First-principles data

* tetragonal Ag2CdSiTe4 (100) [I-42m], 12.5-Å-thick slab: DFT-HSE06 electron affinity χ 4.33 eV
* tetragonal MnNb2Pd [P4/mmm], Pt on the Pd site (Pt_Pd), 1 in every 8 substituted: DFT-HSE06 mean density of states in a window of roughly ±0.4 eV centred on EF 0.442 states/eV per atom
* HfTa3N6 [P21/m], neutral Ta vacancy (site 1 of 3), 40-atom cell: DFT-HSE06 mean density of states in a window of roughly ±0.4 eV centred on EF 0.141 states/eV per atom
* rhombohedral Br6Li2SbTl [R-3], Te on the Br site (Te_Br), 1 in every 18 substituted: DFT-PBEsol calculated largest gap near EF 1.811 eV, calculated energy separation between the highest filled and lowest empty states 0.125 eV
* orthorhombic Br4NaTl3 [Cmmm], Te on the Br site (Te_Br) (next to 2 Na and 4 Tl), 25% Te-doped: DFT (LDA) calculated largest gap near EF 1.100 eV, calculated energy separation between the highest filled and lowest empty states 0.000 eV
* Mg2SiO4 [Cmc21], H substituting for O (site 1 of 4), 1 in 24: r²SCAN+D3(BJ) substitution energy E_sub 7.45 eV
* hexagonal AlN3Ti2V2 [P6_3/mmc]: GFN1-xTB (tight binding) C44 73.80 GPa, Poisson's ratio from the Hill-averaged bulk and shear moduli 0.267
* tetragonal Co2Ga5Hf (100) [I4/mmm], 3.9-Å-thick slab: DFT-r2SCAN WF 4.33 eV
* tetragonal Al3N4Ti [I4/mmm], neutral N monovacancy (V_N) (next to 5 Al and 1 Ti), 40 atoms per supercell: DFT-r2SCAN mean density of states in a window of roughly ±0.4 eV centred on EF 0.261 states/eV per atom
* triclinic Fe10MnPt [P1]: DFT-PBEsol (remark: doubtful) density 10.64 g cm⁻³, nearest-neighbor distance averaged over all atoms 2.388 Å, length of lattice vector a 4.648 Å, unit-cell parameter b 4.998 Å, unit-cell edge length c 6.294 Å, average nearest-neighbor distance around Mn (CN = 12) 2.468 Å
* Sc4HfAl2 [R-3m], (10-11) surface, 8.2 Å film: SOGGA WF 2.90 eV
* MnRhZr2, film, in (110) orientation,, ~11 Å thick: HSE12 net spin moment 0.48 Bohr magnetons per atom
* Ba3Pd7In2 [C2/m]: SCAN+rVV10 mean density of states in a window of roughly ±0.4 eV centred on EF 0.408 states/eV per atom
* monoclinic Al2Mo2Nb3V [C2]: PET-OMAD-S (machine-learned potential) modulus of rigidity (Hill average) 72.87 GPa, E_VRH 190.8 GPa, highest zone-center phonon frequency of the computed cell 326.3 cm⁻¹, mixing energy relative to V2MoAl and Nb2MoAl in the Ama2 structure 12.40 meV atom⁻¹, Poisson's ratio from the Hill-averaged bulk and shear moduli 0.309, vL (polycrystal) 5.888 km/s
* alpha-B2Mo [P6/mmm], Y on the Mo site (Y_Mo), 1 in every 8 substituted: DFT-HSE06 (remark: doubtful: it includes the strain energy of another functional's geometry) substitution energy E_sub -1.63 eV
* Cu5In [Cmmm], (100) surface, 5.7 Å film: vdW-DF-C09 (remark: doubtful: it includes the strain energy of another functional's geometry) surface energy σ 1.82 J m⁻²
* orthorhombic InPd3 [Fmmm]: DFT-PBEsol mean density of states in a window of roughly ±0.4 eV centred on EF 0.587 states/eV per atom, modulus of rigidity (Hill average) 54.42 GPa, E_VRH 147.8 GPa, Poisson's ratio from the Hill-averaged bulk and shear moduli 0.358, vL (polycrystal) 4.622 km/s, vt (polycrystal) 2.175 km/s
* triclinic Al3Cu2Ir2Ru3 [P-1], neutral Ru-on-Ir antisite (Ru_Ir), 30 atoms per supercell: DFT-PBEsol mean density of states in a window of roughly ±0.4 eV centred on EF 0.912 states/eV per atom
* rhombohedral GaInP2 (11-20) [R-3m], 9.9-Å-thick slab: DFT-PBEsol electron affinity χ 4.19 eV
* monoclinic CaClO [C2/m]: rVV10 lowest optical phonon frequency at Γ (imaginary shown as negative) 95.72 cm⁻¹
* monoclinic Ge5Si6Sn [Pm]: DFT-PBEsol calculated largest gap near EF 0.224 eV, calculated energy separation between the highest filled and lowest empty states 0.224 eV
* monoclinic Mo2NbSSe5 [Cm], two-dimensional crystal, number of layers: 2: r²SCAN+rVV10 calculated bandgap energy 0.00 eV
* hexagonal CCo3CuLa [P6/mmm], P on the C site (P_C), 1 in every 6 substituted: DFT-HSE06 mean density of states in a window of roughly ±0.4 eV centred on EF 0.362 states/eV per atom
* Mg8LaZn4 [I4/mmm], neutral H interstitial, 52-atom cell: r²SCAN+SOC (remark: doubtful) mean density of states in a window of roughly ±0.4 eV centred on EF 0.299 states/eV per atom
* monoclinic Ge2Si2Y3 (001) [C2/m], 13.4-Å-thick slab: DFT-HSE06 calculated bandgap energy 0.00 eV
* tetragonal Ta2VW3 [P4/mmm]: PET-OMat-S (machine-learned potential) formation enthalpy -0.06 eV per atom
* monoclinic AlAu6Y [C2/m]: DFT-PBEsol volume per atom 17.8 Å³/atom
* orthorhombic Ge2Hf3Ni (100) [Pnma], 10.6-Å-thick slab: DFT-r2SCAN surface energy σ 1.91 J m⁻²
* monoclinic Cu2MoO5 [C2/m]: DFT-HSE06 (remark: doubtful) calculated largest gap near EF 2.824 eV
* tetragonal CrIr2Rh (100) [I4/mmm], 7.5-Å-thick slab: DFT (LDA) WF 5.03 eV
* orthorhombic Al3Ge2Mn3Si [Fmm2]: DFT-r2SCAN formation enthalpy -0.13 eV per atom
* rhombohedral Cu3Pd3Pt (10-11) [R-3], 11.0-Å-thick slab: DFT-PBEsol mean density of states in a window of roughly ±0.2 eV centred on EF 1.044 states/eV per atom